When AuSr2O2Br (R-3m) is calculated with PBEsol, the formation enthalpy is -2.1 eV/atom.

We ran PBEsol on Cs6OTe2 (Fm-3m) (remark: without LO-TO splitting) and found that its top zone-centre optical mode is 245 1/cm.

When In5AlFe4Mn2 (I4/mmm) is calculated with r2SCAN, the total magnetic moment per atom is 1.4 μB per atom.

When Zn2SnSe4 (I-4) (at 1.5 GPa) is calculated with PBEsol (remark: without LO-TO splitting), the top zone-centre optical mode is 245 1/cm.

When GaHf2 (I4/mmm) (keeping the Ti2Ga lattice) is calculated with N12, the DOS near E_F (about ±0.2 eV) is 0.729 states/eV per atom and the Fermi-surface average of v_F is 4.267 10⁵ m/s.

When NiIrCaSi2 (I-4m2) is calculated with HSE06, the lowest zone-centre optic mode frequency (negative when imaginary) is 162.4 1/cm.

When Al2NbTi (P4/mmm) is calculated with HSE06, the DOS near E_F (about ±0.2 eV) is 0.423 states/eV per atom and the Fermi-surface average of v_F is 6.342 10⁵ m/s.

When GaBAsSb (P3m1) is calculated with BLYP+SOC (remark: doubtful), the DOS near E_F (about ±0.4 eV) is 0.120 states/eV per atom.

When Ge2SSe2Te (P3m1) is calculated with rev-vdW-DF2, the mean atomic volume is 24 A^3/atom.

When Zn2Pt2CuLa (Cccm) is calculated with r2SCAN, the mean atomic volume is 17 A^3/atom.

We ran r²SCANh on GaNaGeSeS3 (P1) and found that its calculated electronic band gap is 3.6 eV.

We ran r2SCAN on Ga2Ti4VTa (I4/mmm) ((001) biaxial strain, ε_∥ = +2%, ε_⊥ = 0) and found that its avg. NN distance r_NN is 2.803 angstrom, its shortest Ga–X distance (X in the first shell) is 2.803 angstrom and its largest Ga–ligand distance in the first coordination shell is 3.050 angstrom.

We ran N12 on Ga2CuAsS2 (I-4m2) and found that its mean atomic volume is 20 A^3/atom.

We ran r2SCAN on AlCaSiN3 (P21) (remark: without LO-TO splitting) and found that its top zone-centre optical mode is 914 1/cm.

When trigonal BaSi2 (biaxial ε_∥ = -1.5%, (0001) plane) is calculated with PBEsol, the basal-plane ρλ is 19.75 10⁻¹⁶ Ω m², the c-axis resistivity–mean free path product is 25.36 10⁻¹⁶ Ω m², the strain energy is 4.801 meV atom⁻¹ and the average in-plane stress (tensile positive) is -2.157 GPa.

When Co5NiTi (P4/mmm) (keeping the TiNiPt5 lattice) is calculated with BEEF-vdW (remark: doubtful), the DOS near E_F (about ±0.2 eV) is 1.644 states/eV per atom, the DOS spin polarization near E_F is -81.18 % and the highest spin moment of any atom is 1.734 Bohr magnetons.